First-principles data

crystal, symmetry, system, theory, result
K3NaZn2Sn2, No. 6, "Cs at the K position (site 3 of 3), substituted fraction x = 1/12", revM11, calculated widest gap near the Fermi level 4.538 eV; calculated gap between filled and empty levels 4.538 eV
BaMo3Se3, No. 176, -, r²SCAN, formation energy -0.98 eV per atom
Sc2NO, No. 166, "Zr at the Sc position, substituted fraction x = 1/26", r2SCAN+SOC, density of states within about 0.4 eV of the Fermi level 0.261 states/eV per atom
Ca2Pt4CuSi3, No. 115, "neutral Cu antisite on the Si site (4-fold site), supercell of 30 atoms", r2SCAN+SOC, density of states within about 0.4 eV of the Fermi level 0.453 states/eV per atom